compound & symmetry & system & lab value & method & calculated energy band gap [eV] \\
\hline
LiCaCoH$_6$ & F$\bar{4}$3m & -2% biaxial strain in the (110) plane & - & HSE & 4.38 \\
D019 AlZr$_3$ & - & - & AlZr3 (Pm-3m): band gap 0 eV (a metal, no gap) & GGA-PBEsol & 0.00 \\
Cd$_2$Sn$_2$SSe$_3$ & P3m1 & - & - & HSE & 1.06 \\
Mg$_2$CdZnTe$_4$ & Pmm2 & +3.38% shear strain between [010] and [100] & - & HSE & 2.34 \\